Crystal  Symmetry  Case  Method  Remark  Result
Si  #227  ordered alloy formed by replacing 1 out of every 16 Si atoms with Te, charge-neutral Si15Te cell with R3m symmetry, sheared on the (111) plane in the [11-2] direction, remaining stresses relaxed to zero  DFT-r2SCAN  the structure may change to another form before the highest stress; the cell distorts with no load, and only one orientation of that was followed; a metastable form, as the cell has a lower one with no load  Cauchy shear stress at 31.5% shear strain 6.80 GPa; Cauchy shear stress at 35% shear strain 7.23 GPa; Cauchy shear stress at 38.5% shear strain 7.50 GPa; Cauchy shear stress at 42% shear strain 7.63 GPa; Cauchy shear stress at 45.5% shear strain 7.61 GPa
Al3Sc  Pm-3m  L12 structure, in shear on (001) along [100], other stresses relaxed  RPBE  past the first instability in r2SCAN  Cauchy shear stress at 24.5% shear strain 8.90 GPa; Cauchy shear stress at 28% shear strain 9.37 GPa; Cauchy shear stress at 29.8% shear strain 9.37 GPa
GeNi  #62  MnP-type cell with c > a > b, [100] shear loading on (010), otherwise stress-free  DFT-PBEsol  -  Cauchy shear stress at 1.4% shear strain 1.67 GPa; Cauchy shear stress at 3.5% shear strain 4.12 GPa; Cauchy shear stress at 7% shear strain 7.92 GPa; Cauchy shear stress at 10.5% shear strain 11.1 GPa; Cauchy shear stress at 14% shear strain 13.2 GPa; Cauchy shear stress at 15.8% shear strain 13.7 GPa
Rh2Si  Pnma  Co2Si-type structure, axes b < a < c, in shear on (010) along [100], other stresses relaxed  DFT-PBEsol  -  Cauchy shear stress at 1.4% shear strain 1.96 GPa; Cauchy shear stress at 3.5% shear strain 4.82 GPa; Cauchy shear stress at 7% shear strain 9.11 GPa; Cauchy shear stress at 10.5% shear strain 12.4 GPa; Cauchy shear stress at 12.2% shear strain 13.3 GPa; Cauchy shear stress at 13.4% shear strain 13.5 GPa
GaP  F-43m  in shear on (111) along [1-10], other stresses relaxed  DFT-PBEsol  -  Cauchy shear stress at 1.4% shear strain 0.61 GPa; Cauchy shear stress at 3.5% shear strain 1.52 GPa; Cauchy shear stress at 7% shear strain 2.98 GPa; Cauchy shear stress at 10.5% shear strain 4.33 GPa; Cauchy shear stress at 14% shear strain 5.53 GPa; Cauchy shear stress at 17.5% shear strain 6.52 GPa
NiSi2  #225  CaF2-type, under pure shear stress on (111) along [11-2]  RPBE  -  Cauchy shear stress at 21% shear strain 9.57 GPa; Cauchy shear stress at 23.9% shear strain 10.8 GPa; Cauchy shear stress at 24.5% shear strain 10.9 GPa; Cauchy shear stress at 25.4% shear strain 10.7 GPa; Cauchy shear stress at 26.2% shear strain 10.2 GPa; Cauchy shear stress at 28% shear strain 8.83 GPa
GeTe  R3m  polar rhombohedral structure, in shear on (11-20) along [-1101], other stresses relaxed  DFT-r2SCAN  the structure may change to another form before the highest stress  Cauchy shear stress at 5.7% shear strain 1.91 GPa; Cauchy shear stress at 6.1% shear strain 2.03 GPa; Cauchy shear stress at 7% shear strain 2.22 GPa; Cauchy shear stress at 8.8% shear strain 2.53 GPa; Cauchy shear stress at 10.5% shear strain 2.70 GPa; Cauchy shear stress at 11.3% shear strain 2.72 GPa
Mo2C  Pbcn  ζ-Fe2N-type structure, axes a < c < b, in shear on (010) along [001], other stresses relaxed  DFT-PBEsol  past the first instability in r2SCAN  Cauchy shear stress at 21% shear strain 20.5 GPa; Cauchy shear stress at 21.9% shear strain 20.2 GPa
AlAs  F-43m  under a constant hydrostatic pressure of 4 GPa, in shear on (111) along [11-2], other stresses relaxed, stress and strain counted from the hydrostatic state  DFT-r2SCAN  -  Cauchy shear stress at 42% shear strain 5.79 GPa; Cauchy shear stress at 45.5% shear strain 5.58 GPa